First-principles data

crystal & system & theory & remark & C_Q(⁶⁷Zn) [MHz] & asymmetry parameter of the nuclear quadrupole interaction \\
\hline
a-InGaZnO$_{4}$ obtained at a quenching rate of 270 K ps⁻¹ & Zn atom (bonded to 6 O; 3.65 Å from the defect) at interstitial H (charge -1; as H on metal; nearest metals Zn at 1.7 Å, In at 1.9 Å, Zn at 2.6 Å, Ga at 2.8 Å and Ga at 3.0 Å) & r2SCAN & such values missed their lab check; a learned potential made the glass; usually not the lowest form at this charge & -23.2 & 0.05 \\